First-principles data

We ran GW (G0W0@r2SCAN) on CaZn₂Ga₂N₄ in Cm and found that its theoretical smallest valence-to-conduction band gap at the same k-point is 2.138 eV.